PET-OMat-S (machine-learned potential) gives Ta2Nb2C3 (R3m) (4 + 4 superlattice) a bulk elastic modulus of 259 GPa.

MS-PBEl gives ScRuGa (Imma) (remark: doubtful: it includes the strain energy of another functional's geometry) a heat of formation of -0.62 eV atom⁻¹.

PBEsol predicts that Cr₅Sn (Cmmm, orthorhombic) has a cell volume per atom of 12.5 Å³ per atom.

EAM (force field) gives Co₈FeAg (P2/m, monoclinic) (1 + 1 superlattice) a cell volume per atom of 11.9 Å³ per atom.

r²SCAN predicts that Fe₃CuBi₂Sb₂Te₄ (Pm, monoclinic) (1 + 1 superlattice) (remark: not the ground state) has an avg. NN distance (Sb) of 2.566 Å and an avg. NN distance (Bi) of 2.676 Å.

mTASK gives NbWIr₆ (P3̄m1, trigonal) (2 + 2 superlattice) an electronic density of states near the Fermi level (within about 0.4 eV) of 0.439 states/eV per atom.

r²SCAN-L gives CdZn₂BiSb (P3m1, trigonal) (1 + 1 superlattice) (remark: doubtful: it includes the strain energy of another functional's geometry) a heat of formation of 0.04 eV atom⁻¹.

GAM gives ScInN₂ (Cmmm, orthorhombic) (1 + 1 superlattice) a calculated electronic band gap of 1.50 eV.